First-principles data

Crystal; Space group; Functional; Remark; Result; experimental value
MgVAsO6; No. 163; r²SCAN; -; "dE_g/dP -1.9 meV/GPa; calculated band gap volume deformation potential 0.26 eV; calculated direct band gap deformation potential ∂Eg,dir/∂ln V 1.17 eV; bulk modulus 135 GPa"; -
KB3N2H12; No. 63; r²SCAN; -; "dE_g/dP -329 meV/GPa; calculated band gap volume deformation potential 3.28 eV; calculated direct band gap deformation potential ∂Eg,dir/∂ln V 3.28 eV; bulk modulus 10.0 GPa"; -
La3CoO6; No. 36; r²SCAN+U; -; "dE_g/dP -11.8 meV/GPa; calculated band gap volume deformation potential 1.37 eV; calculated direct band gap deformation potential ∂Eg,dir/∂ln V 1.40 eV; d ln μ/d ln V of the magnetic moment μ 0.03; bulk modulus 115 GPa"; -
Cs2MnTe2; No. 72; r²SCAN+rVV10; -; "dE_g/dP -66.5 meV/GPa; calculated band gap volume deformation potential 1.19 eV; calculated direct band gap deformation potential ∂Eg,dir/∂ln V 1.34 eV; d ln μ/d ln V of the magnetic moment μ 0.10; bulk modulus 17.8 GPa"; -
Al2Ge2O7; No. 14; r²SCAN; -; "dE_g/dP 41.6 meV/GPa; calculated band gap volume deformation potential -5.36 eV; calculated direct band gap deformation potential ∂Eg,dir/∂ln V -5.25 eV; bulk modulus 129 GPa"; -
CsNaCdS2; No. 119; r²SCAN+rVV10; -; "dE_g/dP 47.4 meV/GPa; calculated band gap volume deformation potential -1.23 eV; calculated direct band gap deformation potential ∂Eg,dir/∂ln V -1.23 eV; bulk modulus 26.0 GPa"; -
cesium aluminum sulfate (CsAl(SO4)2); No. 164; r²SCAN; -; "dE_g/dP 149 meV/GPa; calculated band gap volume deformation potential -4.91 eV; calculated direct band gap deformation potential ∂Eg,dir/∂ln V -4.91 eV; bulk modulus 33.0 GPa"; -
La4FeSb2S10; Pbcm; r²SCAN; -; "dE_g/dP -40.0 meV/GPa; calculated band gap volume deformation potential 2.51 eV; calculated direct band gap deformation potential ∂Eg,dir/∂ln V 2.51 eV; d ln μ/d ln V of the magnetic moment μ 0.09; bulk modulus 62.8 GPa"; -
LaRhSe3; No. 62; r²SCAN; -; "dE_g/dP -1.0 meV/GPa; calculated band gap volume deformation potential 0.08 eV; calculated direct band gap deformation potential ∂Eg,dir/∂ln V 0.12 eV; bulk modulus 84.1 GPa"; -
C15H8ClFO2; No. 2; r²SCAN+rVV10; -; "dE_g/dP -73.5 meV/GPa; calculated band gap volume deformation potential 0.96 eV; calculated direct band gap deformation potential ∂Eg,dir/∂ln V 0.88 eV; bulk modulus 13.1 GPa"; -
Ti8O13; No. 148; r²SCAN+U; -; "dE_g/dP -9.8 meV/GPa; calculated band gap volume deformation potential 1.58 eV; calculated direct band gap deformation potential ∂Eg,dir/∂ln V 1.64 eV; d ln μ/d ln V of the magnetic moment μ 0.33; bulk modulus 162 GPa"; -
CaSnTeO6; No. 163; r²SCAN; -; "dE_g/dP 40.0 meV/GPa; calculated band gap volume deformation potential -3.80 eV; calculated direct band gap deformation potential ∂Eg,dir/∂ln V -4.04 eV; bulk modulus 95.0 GPa"; -
CaTa2O6; P-31m; r²SCAN; -; "dE_g/dP 2.1 meV/GPa; calculated band gap volume deformation potential -0.20 eV; calculated direct band gap deformation potential ∂Eg,dir/∂ln V -0.42 eV; bulk modulus 98.3 GPa"; -
double perovskite Sr2DySbO6; -; r²SCAN; 4f levels left out; "dE_g/dP 66.2 meV/GPa; calculated band gap volume deformation potential -9.77 eV; calculated direct band gap deformation potential ∂Eg,dir/∂ln V -10.0 eV; bulk modulus 148 GPa"; -
SrGa2(P2O7)2; No. 2; r²SCAN; -; "dE_g/dP 81.5 meV/GPa; calculated band gap volume deformation potential -6.70 eV; calculated direct band gap deformation potential ∂Eg,dir/∂ln V -7.86 eV; bulk modulus 82.3 GPa"; -
scheelite-type potassium perrhenate; -; r²SCAN; -; "dE_g/dP -40.9 meV/GPa; calculated band gap volume deformation potential 1.05 eV; calculated direct band gap deformation potential ∂Eg,dir/∂ln V 1.05 eV; bulk modulus 25.6 GPa"; bulk modulus = 18 GPa